First-principles data

Crystal, Space group, System, Theory, Atomic volume [Å³ per atom]
tetragonal AlGaCaSe4, #125, -, r2SCAN+rVV10, 24.7
triclinic ordered Ga0.75Al1.25O3, #2, spin polarization neglected, r2SCANh, 8.8
triclinic NiTe7O15, #1, -, HSE06+D3, 15.1
HoMgPS, Pnma, no spin, r2SCAN+rVV10, 22.7
YAl3S6, P4/ncc, -, r2SCAN+rVV10, 22.3
LaNb2Sn2, Cmcm, no spin, r2SCAN, 25.3
tetragonal NiSc2, #139, -, r2SCAN, 19.1
tetragonal ZnRb5GeBr3, #129, -, r2SCAN, 45.0
tetragonal W2Te3, #129, -, r2SCAN+rVV10, 25.9
monoclinic Zr2P4O11F6, #11, -, r2SCAN+rVV10, 16.0
orthorhombic CoLiBr2F, #72, -, r2SCAN+U, 22.7
Sc3MgSi, Amm2, -, r2SCAN, 21.9
tetragonal AuNi2Fe, #129, -, r2SCAN, 12.6
monoclinic V8Al2LuNaCs2Si14O46, #3, -, r2SCAN+U+rVV10, 14.0
trigonal Al2ScN3, #156, -, r2SCAN, 10.8
orthorhombic TiVO7N, #59, -, r2SCAN+rVV10, 13.9